First-principles data

compound & system & functional & quadrupole coupling constant C$_Q$(²⁷Al) [MHz] & spin density integrated over the atom's Voronoi cell [electrons] \\
\hline
wurtzite AlN & $\mathrm{Os_{Al}}$, charge +3, spin 1, about C3v symmetry, nucleus: Al with 4 N at 1.85 to 2.00 Å, 3.21 Å from the atom with the most spin, mean of 6 alike & PBEsol on HSE06 geometries & 11.7 & 0.012 \\